Calculated properties

formula & space group & system & theory & result \\
\hline
rutile SnO$_{2}$ & P4$_{2}$/mnm & oxygen-site nitrogen, site fraction 1/16 & PBE+D3 & total spin magnetic moment of the cell 1 μB; maximum atom-resolved spin moment 0.880 μB \\
monoclinic Ga$_{2}$Se$_{3}$ & - & (010) face, slab thickness = 12.0 Å & HSE06@PBE & CBM depth below vacuum 3.90 eV \\
Ti2TaVO8 & P1 & - & PBE & ΔE$_{f}$ -2.80 eV per atom \\
Al$_{2}$Cu & - & (101)-oriented film, t ≈ 10 Å, outermost Cu atoms replaced with Pt & PBE & work function Φ 4.59 eV \\